Computed values

When PtAuZn2 (space group Cmmm) is calculated with r2SCAN, the absorption cross section per unit volume of a small sphere in water from 400 to 700 nm is 22 μm²/μm³ and the absorption cross section per unit volume of a small sphere in water from 700 to 1350 nm is 3.5 μm²/μm³.

We ran r2SCAN+rVV10 on La2Pt2Te (space group P4/mbm) and found that its absorption cross section per unit volume of a small sphere in water from 400 to 700 nm is 13 μm²/μm³ and its absorption cross section per unit volume of a small sphere in water from 700 to 1350 nm is 5.0 μm²/μm³.

When Nb4AlSb2 (space group I4/mcm) is calculated with r2SCAN, the absorption cross section per unit volume of a small sphere in water from 400 to 700 nm is 11 μm²/μm³ and the absorption cross section per unit volume of a small sphere in water from 700 to 1350 nm is 3.7 μm²/μm³.

We ran r2SCAN on MnAlCr4S8 (space group F-43m) and found that its absorption cross section per unit volume of a small sphere in water from 400 to 700 nm is 7.3 μm²/μm³ and its absorption cross section per unit volume of a small sphere in water from 700 to 1350 nm is 2.9 μm²/μm³.

When ZrNb3B4 (space group Pmm2) is calculated with r2SCAN, the absorption cross section per unit volume of a small sphere in water from 400 to 700 nm is 13 μm²/μm³ and the absorption cross section per unit volume of a small sphere in water from 700 to 1350 nm is 4.6 μm²/μm³.

We ran r2SCAN on Zr6Zn23B (space group Fm-3m) and found that its absorption cross section per unit volume of a small sphere in water from 400 to 700 nm is 12 μm²/μm³ and its absorption cross section per unit volume of a small sphere in water from 700 to 1350 nm is 3.7 μm²/μm³.

We ran r2SCAN on YSc2PdO (space group P4/mmm) and found that its absorption cross section per unit volume of a small sphere in water from 400 to 700 nm is 21 μm²/μm³ and its absorption cross section per unit volume of a small sphere in water from 700 to 1350 nm is 8.4 μm²/μm³.

When ZnIn14Sn (space group P4/mmm) is calculated with r2SCAN, the absorption cross section per unit volume of a small sphere in water from 400 to 700 nm is 3.5 μm²/μm³ and the absorption cross section per unit volume of a small sphere in water from 700 to 1350 nm is 1.0 μm²/μm³.

When Ba2PdIn3 (space group Cm) is calculated with r2SCAN, the absorption cross section per unit volume of a small sphere in water from 400 to 700 nm is 20 μm²/μm³ and the absorption cross section per unit volume of a small sphere in water from 700 to 1350 nm is 5.9 μm²/μm³.

We ran r2SCAN+rVV10 on BaCuSb3 (space group Cmcm) and found that its absorption cross section per unit volume of a small sphere in water from 400 to 700 nm is 14 μm²/μm³ and its absorption cross section per unit volume of a small sphere in water from 700 to 1350 nm is 4.4 μm²/μm³.

We ran r2SCAN on Pd3Cu2Au4 (space group C2/m) and found that its absorption cross section per unit volume of a small sphere in water from 400 to 700 nm is 21 μm²/μm³ and its absorption cross section per unit volume of a small sphere in water from 700 to 1350 nm is 4.9 μm²/μm³.

We ran r2SCAN on ZrCu6Zn6 (space group Immm) and found that its absorption cross section per unit volume of a small sphere in water from 400 to 700 nm is 21 μm²/μm³ and its absorption cross section per unit volume of a small sphere in water from 700 to 1350 nm is 3.0 μm²/μm³.

When Sc3Ir4Al8 (space group Fm-3m) is calculated with r2SCAN, the absorption cross section per unit volume of a small sphere in water from 400 to 700 nm is 16 μm²/μm³ and the absorption cross section per unit volume of a small sphere in water from 700 to 1350 nm is 8.6 μm²/μm³.

When MgCoPd6 (space group P4/mmm) is calculated with r2SCAN, the absorption cross section per unit volume of a small sphere in water from 400 to 700 nm is 16 μm²/μm³ and the absorption cross section per unit volume of a small sphere in water from 700 to 1350 nm is 3.8 μm²/μm³.

When MgHfPd4Zn2 (space group P4/mmm) is calculated with r2SCAN, the absorption cross section per unit volume of a small sphere in water from 400 to 700 nm is 20 μm²/μm³ and the absorption cross section per unit volume of a small sphere in water from 700 to 1350 nm is 6.5 μm²/μm³.

When NbMnRu2 (space group Fm-3m) is calculated with r2SCAN, the absorption cross section per unit volume of a small sphere in water from 400 to 700 nm is 7.2 μm²/μm³ and the absorption cross section per unit volume of a small sphere in water from 700 to 1350 nm is 3.4 μm²/μm³.

When MgZnGa (space group C2/m) is calculated with r2SCAN, the absorption cross section per unit volume of a small sphere in water from 400 to 700 nm is 7.1 μm²/μm³ and the absorption cross section per unit volume of a small sphere in water from 700 to 1350 nm is 3.4 μm²/μm³.

When LaPd2Zn (space group R-3m) is calculated with r2SCAN, the absorption cross section per unit volume of a small sphere in water from 400 to 700 nm is 20 μm²/μm³ and the absorption cross section per unit volume of a small sphere in water from 700 to 1350 nm is 5.3 μm²/μm³.

We ran r2SCAN on CaNiZn (space group P63/mmc) and found that its absorption cross section per unit volume of a small sphere in water from 400 to 700 nm is 19 μm²/μm³ and its absorption cross section per unit volume of a small sphere in water from 700 to 1350 nm is 7.1 μm²/μm³.

When La6SeS5 (space group C2/m) is calculated with r2SCAN+rVV10, the absorption cross section per unit volume of a small sphere in water from 400 to 700 nm is 46 μm²/μm³ and the absorption cross section per unit volume of a small sphere in water from 700 to 1350 nm is 11 μm²/μm³.

We ran r2SCAN on B2 ScRu (space group Pm-3m) and found that its absorption cross section per unit volume of a small sphere in water from 400 to 700 nm is 15 μm²/μm³ and its absorption cross section per unit volume of a small sphere in water from 700 to 1350 nm is 10 μm²/μm³.

When Sr2AgAu6Zn (space group C2/m) is calculated with r2SCAN, the absorption cross section per unit volume of a small sphere in water from 400 to 700 nm is 27 μm²/μm³ and the absorption cross section per unit volume of a small sphere in water from 700 to 1350 nm is 6.2 μm²/μm³.

When Pd6Ag5Sn (space group P2/m) is calculated with r2SCAN, the absorption cross section per unit volume of a small sphere in water from 400 to 700 nm is 23 μm²/μm³ and the absorption cross section per unit volume of a small sphere in water from 700 to 1350 nm is 5.2 μm²/μm³.

We ran r2SCAN on Sr3Pd2Sn4 (space group C2/m) and found that its absorption cross section per unit volume of a small sphere in water from 400 to 700 nm is 16 μm²/μm³ and its absorption cross section per unit volume of a small sphere in water from 700 to 1350 nm is 3.6 μm²/μm³.